First-principles data

| crystal | symmetry | case | functional | result | measured |
|---|---|---|---|---|---|
| n = 3 Ruddlesden-Popper Ca₄Ti₃O₁₀ | - | - | r²SCAN | crystal density 3.88 g/cm³; decomposition energy (negative if stable) 8 meV/atom; energy of cohesion 6.40 eV/atom | - |
| PaIrSn | F-43m, #216 | - | r²SCAN | V/N 23.9 A^3/atom | - |
| SrNi₂Ge | P6₃/mmc, #194 | - | PBEsol, from the Fermi surface | average plasma frequency ωp 5.30 eV | - |
| Sc₄SbSeBr₄ | P3m1, #156 | - | r²SCAN | enthalpy of formation -1.65 eV/atom | - |
| ordered In₀.₅Al₀.₅TeI₀.₅Br₀.₅ | P3m1, #156 | - | a fit to the RPA's screening (on r2SCAN's bands) | screening parameter 1.12 Å⁻¹ | - |
| LiCa₃Mg₅P₅S | P3m1, #156 | - | r2SCAN with independent particles and G0W0's gap, at 589 nm | birefringence Δn at 589 nm for a photon energy below the direct gap 0.036; sub-direct-gap refractive index n(589 nm) 2.57 | - |
| Ti2GaC MAX phase | P63/mmc | element: Ga | r2SCAN, harmonic | one-dimensional root-mean-square displacement of gallium at 298 K from r2SCAN 0.092 Å | - |
| Sc₂B₂Se | P-6m2, #187 | (10-11) surface plane | r²SCAN | γ_surf 1.36 J m-2 | - |
| LiFeO2 | Pna21 | - | r2SCAN+U | largest site-resolved magnetic moment 3.71 μ_B; μ_0M_s 0.00 T; energy gain of the FM state over the most stable alternative spin configuration -252 meV per magnetic atom | LiFeO2 (tetragonal, I41/amd): ordered moment = 4.5 μB (for Fe, 77 K) |
| strontium thioindate | Fddd, #70 | - | r2SCAN with the gap of HSE06, with independent particles | imaginary refractive index k of the film at 193 nm 1.38; real part of the film's complex refractive index at 193 nm 2.71 | - |
| Cs2W3Mo3Se6 | P-6 | temperature: 300 | r2SCAN+rVV10 | largest eigenvalue of κ_lat (r2SCAN, phonon BTE, T = 300 K) 7.77 W/(m·K); average LTC at room temperature excluding isotope scattering, from r2SCAN Boltzmann transport calculations 3.19 W/(m·K); relative weight of four-phonon processes in the scattering of heat-conducting phonons at room temperature (r2SCAN Boltzmann transport) 7.9 %; MFP below which phonons contribute 50% of κ_lat at room temperature (r²SCAN, BTE) 35.1 nm; κph,a (300 K, r2SCAN BTE) 0.77 W/(m·K); b-axis lattice thermal conductivity at room temperature from the Boltzmann transport equation with r2SCAN 0.77 W/(m·K) | - |
| Cu₃GaS₄ | I-42m, #121 | - | r2SCAN, for the best-conducting or the mean polarisation | first plasmon energy Ep (best-conducting or mean polarisation) 1.95 eV | - |
| Ca2PbS3 | Cmcm | - | r2SCAN+rVV10 | rigidity modulus 37 GPa; Young's modulus E 94 GPa | - |
| TiMoSi₄ | F222, #22 | spin-orbit: if heavy | r²SCAN | phonon-limited resistivity at room temperature along the most conductive direction (r2SCAN, with any spin-orbit correction) 22.32 micro-ohm cm; r2SCAN electrical resistivity anisotropy ratio (max/min, including any SOC correction) 1.29; r2SCAN Ziman electron-phonon resistivity at 77 K, SOC-corrected where applicable 2.04 micro-ohm cm; d ln ρe-ph/dT at room temperature (r2SCAN, SOC-corrected where applicable) 0.415 % per K; Drude scattering time τ at room temperature 18.2 fs; ħω_p (r²SCAN) 3.22 eV | - |
| Zn₃Zr₂TiN₆ | Pna2₁, #33 | - | r2SCANh | enthalpy of formation -1.09 eV/atom | - |
| Ca₄SbBr₅ | I4₁/amd, #141 | temperature: 300, bands: hse06, carriers: holes, doping: 19 | phonons at Γ and the response to a field (r2SCAN+rVV10) | static dielectric constant used in AMSET 8.9; effective PO phonon energy ħω_PO 25 meV | - |
| CsIn(TeO₃)BrCl | P-1, #2 | - | HSE | calculated band-gap energy 4.41 eV | - |
| CrWO₄ | Cmmm, #65 | - | Slack's formula on r2SCAN+U's elastic constants | κ_lat at room temperature from Slack's equation 25.4 W/(m·K) | - |
| Ti₂N₂BrF | P4mm, #99 | - | r2SCAN+rVV10 | enthalpy of formation -2.03 eV/atom | - |
| nickel digermanide | Fm-3m, #225 | (211) surface plane, no spin | r²SCAN | γ_surf 0.97 J m-2 | - |
| SrMnBiH | P4/nmm, #129 | - | HSE | calculated minimum vertical gap between the valence and conduction bands 1.35 eV; crystal density 6.33 g/cm³; decomposition energy (negative if stable) -119 meV/atom | - |
| lead fluosilicate | C2/c, #15 | - | r2SCAN+rVV10 | crystal density 6.03 g/cm³; decomposition energy (negative if stable) -73 meV/atom | - |
| K2AgInSb2 | Ibam | - | r2SCAN+rVV10 | V/N 31.0 A^3/atom | - |
| CaMn₂O₃ | P-3m1, #164 | - | r2SCAN+U | magnetization M 0.00 μB per atom | - |